Experimentally, O2Sn (tetragonal, P42/mnm) has a formation enthalpy of -2.006 eV/atom (298 K). At the PBE level, O₂Sn (space group Pna2₁, #33) shows a formation energy of -1.3 eV/atom.
According to PBEsol, InGa3O6 (space group R3) has a formation energy of -1.9 eV/atom.
According to SevenNet-l3i5 (machine-learned potential), NaYSi2O6 (space group P4/mmm) has a formation energy of -2.7 eV/atom.
At the PBE level, ordered Hg₀.₅Zn₀.₅O (space group P3m1, #156) shows a formation energy of -0.8 eV/atom.
According to PBEsol, TaMnRhAl (space group F-43m) has a formation energy of -0.6 eV/atom.
According to MACE-MPA-0+D3(BJ) (machine-learned potential), ordered Ge₀.₂₅Si₀.₇₅O₂ (space group C2, #5) has a formation energy of -2.7 eV/atom.
According to PET-OMat-S (machine-learned potential), H₄Li₂Pd (space group I4/mmm, #139) has a formation energy of -0.3 eV/atom.
According to LDA, Cr2AlTaSe6 (space group R3) (remark: doubtful: it includes the strain energy of another functional's geometry) has a formation energy of -0.5 eV/atom.